DFT results

Crystal & Case & Method & Remark & Isotropic ²⁷Al hyperfine coupling a [MHz] & Axial ²⁷Al hyperfine coupling b (A∥ = a + 2b) [MHz] \\
\hline
aluminium nitride & substitutional Co impurity at the Al site, charge 0, spin 2, about Cs symmetry, nucleus: Al with 4 N at 1.89 to 1.90 Å, 3.11 Å from the atom with the most spin, mean of 2 alike & DFT-HSE06 & the isotropic part lacks core polarization & 3.56 & 0.76 \\